Task: estimate the r2SCAN+U result for FeTaO4 (iron(III) tantalate) in Pbcn (temperature: 600 K).
Answer: lattice thermal conductivity κ_L 3.4 W/mK, isotopically pure κ_ph 3.4 W/mK, κ_lat (grain size 100 nm) 2.9 W/mK, thermal diffusivity due to phonons 0.98 mm²/s, ρc_v 3.46 MJ/(m³ K) and anharmonic linewidth/frequency (heat-capacity-weighted, %) 5.6

Task: estimate the r²SCAN result for the La-Pd-Zn compound La6Pd13Zn4 in Im-3m (remark: without LO-TO splitting).
Answer: highest-frequency Γ mode without LO–TO splitting 190 cm⁻¹